DFT results

Within HSE12, hcp Ni in P63/mmc (+4.5% shear strain between [1-100] and [11-20]) is found to have a lowest q = 0 optical phonon frequency ν_opt (minus sign if imaginary) of 117.1 cm^-1. Ga2AlNP2 in Imm2 (at 2 GPa) was studied in AK13, where its computed band gap Eg equals 1.2 eV. tetragonal tantalum tungsten nitride Ta₃W₃N₄ in P4mm was studied in WC, where its electronic density of states near the Fermi level (within about 0.2 eV) equals 0.285 states/eV per atom. Within r²SCAN, monoclinic lithium aluminum gallium iodide Li₂AlGaI₈ in C2 (under uniaxial strain of +1.5% in the [001] direction) is found to have a V/N of 42 Å³/atom.